crystal & symmetry & system & functional & work function φ [eV] \\
\hline
titanium selenide (Ti3Se4) & P63/m, #176 & (12-31) face & r²SCAN & 4.6 \\